First-principles data

## fragmentation of adsorbed SiH2I2 into adsorbed SiH2I and one iodine adatom on the Si-terminated (111) face of C54 TiSi2 precovered with fluorine at an areal density of 15.4 atoms/nm², 1.36 nm² cell
harmonic transition-state theory on RPBE//rev-vdW-DF2 results
remark: the surface itself rearranges; the layer rearranges into a lower form than its reference; the layer has a lower arrangement that the search missed; counts from the reactant's rearranged layer; the top may be too high, as its layer is in a higher form than the reactant's; may include a further rebuilding of the surface; the reactant is unbound in this method, so this means little
log10 of the rate constant of the forward reaction in s⁻¹ at 200 °C: -19.6
log10 of the rate constant of the forward reaction in s⁻¹ at 300 °C: -14.0
log10 of the rate constant of the forward reaction in s⁻¹ at 400 °C: -10.1

## N(CH3)2 elimination from surface-bound Mo(N(CH3)2)4, giving adsorbed Mo(N(CH3)2)3 and adsorbed N(CH3)2, on Mo(110) with 14.3 Zn atoms/nm² preadsorbed, 1.75 nm² cell
harmonic transition-state theory on optB88-vdW//rev-vdW-DF2 results
remark: the same calculation in rev-vdW-DF2 missed its lab check on clean surfaces' barriers; DFT didn't follow the whole path; may be too fast, as any rise to the separated fragments isn't counted
log10 of the rate constant of the forward reaction in s⁻¹ at 200 °C: -0.2
log10 of the rate constant of the forward reaction in s⁻¹ at 300 °C: 1.3
log10 of the rate constant of the forward reaction in s⁻¹ at 400 °C: 2.5
log10 of the reaction probability per gas-surface collision at 300 °C: -6.9

## the reaction SiHN(CH3)2* → SiN(CH3)2* + H* on Ni/Si-terminated NiSi(010) (axes b < a < c)
harmonic transition-state theory on RPBE//rev-vdW-DF2 results
log10 of the rate constant of the forward reaction in s⁻¹ at 200 °C: 11.7
log10 of the rate constant of the forward reaction in s⁻¹ at 300 °C: 12.3
log10 of the rate constant of the forward reaction in s⁻¹ at 400 °C: 12.7
log10 of the reverse rate constant in s⁻¹ at 300 °C, per site at unit coverages: 12.3

## dissociation of adsorbed Hf(NH3)Br4 into adsorbed Hf(NH2)Br4 and H on the Hf/N-terminated HfN(100) surface
harmonic transition-state theory on optB88-vdW//rev-vdW-DF2 results
remark: the same calculation in rev-vdW-DF2 missed its lab check on barriers; a much lower path may exist
log10 of the rate constant of the forward reaction in s⁻¹ at 200 °C: -4.8
log10 of the rate constant of the forward reaction in s⁻¹ at 300 °C: -1.9
log10 of the rate constant of the forward reaction in s⁻¹ at 400 °C: 0.2
log10 of the reverse rate constant in s⁻¹ at 300 °C, per site at unit coverages: -8.4

## elementary step CCCHC(O)CO* + * → CCCHCO* + CO* on Rh(100)
harmonic transition-state theory on rev-vdW-DF2 results
remark: this method missed its lab check on barriers
log10 of the rate constant of the forward reaction in s⁻¹ at 200 °C: 11.0
log10 of the rate constant of the forward reaction in s⁻¹ at 300 °C: 11.5
log10 of the rate constant of the forward reaction in s⁻¹ at 400 °C: 11.8
log10 of the reverse rate constant in s⁻¹ at 300 °C, per site at unit coverages: 1.2

## reaction AlH(Cp)* → AlH* + (Cp)* on Al-terminated Ni2Al3(10-11)
harmonic transition-state theory on RPBE//rev-vdW-DF2 results
log10 of the rate constant of the forward reaction in s⁻¹ at 200 °C: 9.1
log10 of the rate constant of the forward reaction in s⁻¹ at 300 °C: 9.7
log10 of the rate constant of the forward reaction in s⁻¹ at 400 °C: 10.2
log10 of the reverse rate constant in s⁻¹ at 300 °C, per site at unit coverages: 4.1

## reaction Ni(tmeda)Cl* + AlH(CH3)2Cl* → NiH(tmeda)Cl* + Al(CH3)2Cl* on Al-terminated NiAl(100), tmeda: tetramethylethylenediamine
harmonic transition-state theory on rev-vdW-DF2 results
remark: this method missed its lab check on barriers; a bond is so stretched that an adsorbate may be little more than its pieces; the barrier may be far too high, as the path may not begin at the reactant's lowest pose; no saddle, as the path falls straight to the products
log10 of the site-normalized forward rate constant in s⁻¹ at unit coverages, 200 °C: 7.2
log10 of the site-normalized forward rate constant in s⁻¹ at unit coverages, 300 °C: 8.0
log10 of the site-normalized forward rate constant in s⁻¹ at unit coverages, 400 °C: 8.6

## the reaction Si3H8* → SiH3SiH2SiH2* + H* on Si-terminated TaSi2(10-12) precovered with 9.2 Cl per nm², 1.53 nm² cell
harmonic transition-state theory on optB88-vdW//rev-vdW-DF2 results
remark: the same calculation in rev-vdW-DF2 missed its lab check on clean surfaces' barriers; the surface itself rearranges; an adsorbed state may be short-lived; it may split as it lands; the layer has a lower arrangement that the search missed; the layer rearranges into a higher form than its reference, and a lower one may exist; may include a further rebuilding of the surface; the layer is metastable; getting through the layer probably has a higher barrier
log10 of the rate constant of the forward reaction in s⁻¹ at 200 °C: -0.8
log10 of the rate constant of the forward reaction in s⁻¹ at 300 °C: 1.2
log10 of the rate constant of the forward reaction in s⁻¹ at 400 °C: 2.6

## O transfer from RuO(chd)* to the Ru(0001) surface, forming Ru(chd)*, chd: 1,3-cyclohexadiene
harmonic transition-state theory on r2SCAN+rVV10//rev-vdW-DF2 results
remark: the same calculation in rev-vdW-DF2 missed its lab check on barriers; an adsorbate's ring lies on the surface, and has nearly left its metal; the barrier may be far too high, as the path may not begin at the reactant's lowest pose
log10 of the rate constant of the forward reaction in s⁻¹ at 200 °C: 6.9
log10 of the rate constant of the forward reaction in s⁻¹ at 300 °C: 8.1
log10 of the rate constant of the forward reaction in s⁻¹ at 400 °C: 8.9

## NbF5* + H* → NbF4* + HF* on Si-terminated NbSi2(10-12) with a H precoverage of 9.8 per nm², 1.53 nm² cell
harmonic transition-state theory on rev-vdW-DF2 results
remark: this method missed its lab check on clean surfaces' barriers; it may split as it lands; the surface itself rearranges; the layer rearranges into a higher form than its reference, and a lower one may exist; the barrier may be too low, as DFT didn't follow the whole path; DFT didn't follow the whole path; may be too fast, as any rise to the separated fragments isn't counted
log10 of the site-normalized forward rate constant in s⁻¹ at unit coverages, 200 °C: -6.5
log10 of the site-normalized forward rate constant in s⁻¹ at unit coverages, 300 °C: -3.0
log10 of the site-normalized forward rate constant in s⁻¹ at unit coverages, 400 °C: -0.6

## reaction CH2C(C)CH* → CH2CC* + CH* on Al-terminated D0₂₃-ZrAl3(110)
harmonic transition-state theory on rev-vdW-DF2 results
remark: this method missed its lab check on barriers
log10 of the rate constant of the forward reaction in s⁻¹ at 200 °C: -2.4
log10 of the rate constant of the forward reaction in s⁻¹ at 300 °C: 0.5
log10 of the rate constant of the forward reaction in s⁻¹ at 400 °C: 2.6
log10 of the reverse rate constant in s⁻¹ at 300 °C, per site at unit coverages: 3.3

## the reaction Cu(P(CH3)3)(Cp)* → Cu(Cp)* + P(CH3)3* on Al-terminated θ-CuAl2(001) precovered with 6.6 CH3 per nm², 1.83 nm² cell
harmonic transition-state theory on rev-vdW-DF2 results
remark: this method missed its lab check on clean surfaces' barriers; the surface itself rearranges; the layer rearranges into a higher form than its reference, and a lower one may exist; may be too fast, as any rise to the separated fragments isn't counted
log10 of the rate constant of the forward reaction in s⁻¹ at 200 °C: 3.5
log10 of the rate constant of the forward reaction in s⁻¹ at 300 °C: 4.9
log10 of the rate constant of the forward reaction in s⁻¹ at 400 °C: 5.9
common logarithm of the reaction probability per surface collision from the gas phase at 300 °C, layer blocking not included: -7.5

## transfer of one iodine atom from AlI3* to the surface, leaving AlI2*, on CoAl(110) (Al/Co-terminated, 6.6 preadsorbed CO/nm²), 0.91 nm² cell
harmonic transition-state theory on rev-vdW-DF2 results
remark: this method missed its lab check on clean surfaces' barriers; the saddle has no imaginary mode on a rigid slab; the layer rearranges into a higher form than its reference, and a lower one may exist; may be too fast, as any rise to the separated fragments isn't counted
log10 of the rate constant of the forward reaction in s⁻¹ at 200 °C: 6.5
log10 of the rate constant of the forward reaction in s⁻¹ at 300 °C: 7.5
log10 of the rate constant of the forward reaction in s⁻¹ at 400 °C: 8.1
common logarithm of the reaction probability per surface collision from the gas phase at 300 °C, layer blocking not included: 0.0

## reaction AlH3(N(CH3)3)* → AlH2(N(CH3)3)* + H* on Al-terminated RuAl(100) precovered with 5.6 Cl per nm², 1.07 nm² cell
harmonic transition-state theory on optB88-vdW//rev-vdW-DF2 results
remark: the same calculation in rev-vdW-DF2 missed its lab check on clean surfaces' barriers; the search may have missed a lower arrangement of the layer; may be too fast, as any rise to the separated fragments isn't counted
log10 of the rate constant of the forward reaction in s⁻¹ at 200 °C: 5.6
log10 of the rate constant of the forward reaction in s⁻¹ at 300 °C: 6.8
log10 of the rate constant of the forward reaction in s⁻¹ at 400 °C: 7.7

## decomposition of surface-bound HCHO to surface-bound HCO and H on Ir(111) with 2.9 coadsorbed CH2CHCH2 per nm², 1.03 nm² cell
harmonic transition-state theory on r2SCAN+rVV10//rev-vdW-DF2 results
remark: the same calculation in rev-vdW-DF2 missed its lab check on clean surfaces' barriers; the saddle is mainly another motion than the bond's breaking
log10 of the rate constant of the forward reaction in s⁻¹ at 200 °C: 12.0
log10 of the rate constant of the forward reaction in s⁻¹ at 300 °C: 12.1
log10 of the rate constant of the forward reaction in s⁻¹ at 400 °C: 12.1
log10 of the reverse rate constant in s⁻¹ at 300 °C, per site at unit coverages: 4.7

## elementary step SiH2Cl2* → SiHCl2* + H* on CoSi(100) (Co/Si termination, Si precoverage 13.7 nm⁻²), 1.17 nm² cell
harmonic transition-state theory on r2SCAN+rVV10//rev-vdW-DF2 results
remark: the same calculation in rev-vdW-DF2 missed its lab check on clean surfaces' barriers; the slab's lower magnetic state isn't used
log10 of the rate constant of the forward reaction in s⁻¹ at 200 °C: 7.6
log10 of the rate constant of the forward reaction in s⁻¹ at 300 °C: 8.4
log10 of the rate constant of the forward reaction in s⁻¹ at 400 °C: 9.0
log10 of the reverse rate constant in s⁻¹ at 300 °C, per site at unit coverages: 0.1
log10 of the reaction probability per gas-surface collision at 300 °C: -4.1

## the reaction Mo(CH3NCH2)(N(CH3)2)3* → Mo(N(CH3)2)3* + CH3NCH2* on Mo/Si-terminated tetragonal MoSi2(110)
harmonic transition-state theory on r2SCAN+rVV10//rev-vdW-DF2 results
remark: the same calculation in rev-vdW-DF2 missed its lab check on barriers
log10 of the rate constant of the forward reaction in s⁻¹ at 200 °C: 2.9
log10 of the rate constant of the forward reaction in s⁻¹ at 300 °C: 4.8
log10 of the rate constant of the forward reaction in s⁻¹ at 400 °C: 6.1
log10 of the reverse rate constant in s⁻¹ at 300 °C, per site at unit coverages: -5.4

## the reaction HN(CH3)2* → N(CH3)2* + H* on Pt(111)
harmonic transition-state theory on rev-vdW-DF2 results
remark: this method missed its lab check on barriers
log10 of the rate constant of the forward reaction in s⁻¹ at 200 °C: 2.6
log10 of the rate constant of the forward reaction in s⁻¹ at 300 °C: 4.5
log10 of the rate constant of the forward reaction in s⁻¹ at 400 °C: 5.9
log10 of the reverse rate constant in s⁻¹ at 300 °C, per site at unit coverages: 8.8
log10 of the reaction probability per gas-surface collision at 300 °C: -0.4

## WF6* → WF5* + F* on Cl-precovered, Si-terminated tetragonal WSi2(112) (6.4 Cl/nm²), 1.24 nm² cell
harmonic transition-state theory on rev-vdW-DF2 results
remark: this method missed its lab check on clean surfaces' barriers; the surface itself rearranges; the layer has a lower arrangement that the search missed; may include a further rebuilding of the surface; may be too fast, as any rise to the separated fragments isn't counted
log10 of the rate constant of the forward reaction in s⁻¹ at 200 °C: 5.9
log10 of the rate constant of the forward reaction in s⁻¹ at 300 °C: 7.0
log10 of the rate constant of the forward reaction in s⁻¹ at 400 °C: 7.8

## reaction ZrCpCl3* + SiI3* → ZrCpCl2* + SiClI3* on Si-terminated ZrSi2(021) (axes c < a < b)
harmonic transition-state theory on optB88-vdW//rev-vdW-DF2 results
remark: the same calculation in rev-vdW-DF2 missed its lab check on barriers; the saddle has no imaginary mode on a rigid slab; close to its periodic image, so may depend on the cell's size; a lower path, on which other bonds change too, may exist
log10 of the site-normalized forward rate constant in s⁻¹ at unit coverages, 200 °C: 0.9
log10 of the site-normalized forward rate constant in s⁻¹ at unit coverages, 300 °C: 2.8
log10 of the site-normalized forward rate constant in s⁻¹ at unit coverages, 400 °C: 4.1
log10 of the reverse rate constant in s⁻¹ at 300 °C, per site at unit coverages: 7.9

## the reaction Al(C2H5)2I* → Al(C2H5)I* + C2H5* on Al/Cu-terminated η2-CuAl(001) (axes b < c < a)
harmonic transition-state theory on rev-vdW-DF2 results
remark: this method missed its lab check on barriers
log10 of the rate constant of the forward reaction in s⁻¹ at 200 °C: 11.2
log10 of the rate constant of the forward reaction in s⁻¹ at 300 °C: 11.5
log10 of the rate constant of the forward reaction in s⁻¹ at 400 °C: 11.7
log10 of the reverse rate constant in s⁻¹ at 300 °C, per site at unit coverages: 9.3
log10 of the reaction probability per gas-surface collision at 300 °C: 0.0

## reaction MoH2Cp2* → MoH2(Cp)* + (Cp)* on Si-terminated Mo5Si3(110)
harmonic transition-state theory on RPBE//rev-vdW-DF2 results
remark: the saddle has no imaginary mode on a rigid slab; DFT didn't follow the whole path; the reactant is unbound in this method, so this means little
log10 of the rate constant of the forward reaction in s⁻¹ at 200 °C: 11.1
log10 of the rate constant of the forward reaction in s⁻¹ at 300 °C: 11.5
log10 of the rate constant of the forward reaction in s⁻¹ at 400 °C: 11.8

## reaction HfCp2* → Hf(Cp)* + (Cp)* on Si-terminated HfSi(210) (axes b < c < a)
harmonic transition-state theory on r2SCAN+rVV10//rev-vdW-DF2 results
remark: the same calculation in rev-vdW-DF2 missed its lab check on barriers; DFT didn't follow the whole path
log10 of the rate constant of the forward reaction in s⁻¹ at 200 °C: 5.8
log10 of the rate constant of the forward reaction in s⁻¹ at 300 °C: 7.2
log10 of the rate constant of the forward reaction in s⁻¹ at 400 °C: 8.1
log10 of the reverse rate constant in s⁻¹ at 300 °C, per site at unit coverages: 5.5